Computed values

When S substituting for C neighboring vanadium substituting for Si in 4H-SiC (4H polytype, charge +2, spin 1/2, on the quasi-cubic site of C and the quasi-cubic site of Si, about Cs symmetry, nucleus: Si with 4 C at 1.87 to 1.90 Å, 3.19 Å from the atom with the most spin, mean of 2 alike) is calculated with PBEsol on HSE06 geometries (remark: the isotropic part lacks core polarization), the ²⁹Si isotropic hyperfine coupling constant is -6.64 MHz and the silicon-29 dipolar hyperfine coupling constant (A∥ − A_iso)/2 is -0.48 MHz.
We ran DD-PBE0 on HSE06 geometries on substitutional Sn neighboring Ni at an interstitial site in diamond cubic Si (space group Fd3̄m) (charge +1, spin 1/2, about Cs symmetry, nucleus: Si with 4 Si at 2.34 to 2.36 Å, 4.57 Å from the atom with the most spin, mean of 2 alike) (remark: sensitive to the k-mesh; the isotropic part lacks core polarization) and found that its ²⁹Si isotropic hyperfine coupling constant is -2.51 MHz and its silicon-29 dipolar hyperfine coupling constant (A∥ − A_iso)/2 is -3.01 MHz.
We ran HSE06 on Mn on Si's site in Si2N2O (space group Cmc21) (charge +1, spin 1, about C1 symmetry, nucleus: Si with 1 O at 1.61 Å and 3 N at 1.71 to 1.76 Å, 3.0 Å from the atom with the most spin, mean of 2 alike) (remark: the isotropic part lacks core polarization) and found that its ²⁹Si isotropic hyperfine coupling constant is -7.09 MHz and its silicon-29 dipolar hyperfine coupling constant (A∥ − A_iso)/2 is -1.05 MHz.
We ran r²SCAN on HSE06 geometries on Tc substituting for Si in β-Si₃N₄ (charge +1, spin 1, about Cs symmetry, nucleus: Si with 4 N at 1.71 to 1.75 Å, 3.13 Å from the atom with the most spin) (remark: the isotropic part lacks core polarization) and found that its ²⁹Si isotropic hyperfine coupling constant is -8.05 MHz and its silicon-29 dipolar hyperfine coupling constant (A∥ − A_iso)/2 is -1.13 MHz.
When Al on Si's site next to Zr on Si's site in alpha-quartz SiO2 (space group P3221) (charge 0, spin 1/2, about C1 symmetry, nucleus: Si with 4 O at 1.60 to 1.62 Å, 3.46 Å from the atom with the most spin) is calculated with PBEsol on HSE06 geometries (remark: HSE06, which gave the structure, may spread the hole too far; the isotropic part lacks core polarization), the ²⁹Si isotropic hyperfine coupling constant is 13.3 MHz and the silicon-29 dipolar hyperfine coupling constant (A∥ − A_iso)/2 is -0.74 MHz.
We ran HSE06 on Al on Si's site in ZrSiO4 (space group I41/amd) (charge 0, spin 1/2, about Cs symmetry, nucleus: Si with 4 O at 1.62 to 1.64 Å, 3.98 Å from the atom with the most spin) (remark: a lower, rearranged state exists; the isotropic part lacks core polarization) and found that its ²⁹Si isotropic hyperfine coupling constant is 1.15 MHz and its silicon-29 dipolar hyperfine coupling constant (A∥ − A_iso)/2 is -0.21 MHz.
We ran r²SCAN on HSE06 geometries on F on O's site next to Si on Hf's site in HfO2 (space group Pca21) (charge 0, spin 1/2, on the O site with 3 Hf at a mean 2.10 Å, about C1 symmetry, nucleus: Si with 3 O at 1.69 to 1.72 Å, part of the defect and with the most spin) (remark: this charge is never the stable one; the electron may be partly the host's own; the isotropic part lacks core polarization) and found that its ²⁹Si isotropic hyperfine coupling constant is -1692 MHz and its silicon-29 dipolar hyperfine coupling constant (A∥ − A_iso)/2 is -57.4 MHz.
We ran HSE06 on Y substituting for Hf in hafnon (HfSiO₄) (charge 0, spin 1/2, about C1 symmetry, nucleus: Si with 4 O at 1.60 to 1.66 Å, 1.66 Å from the atom with the most spin) (remark: the defect's images may have set the spin's place; the isotropic part lacks core polarization) and found that its ²⁹Si isotropic hyperfine coupling constant is 23.6 MHz and its silicon-29 dipolar hyperfine coupling constant (A∥ − A_iso)/2 is -0.84 MHz.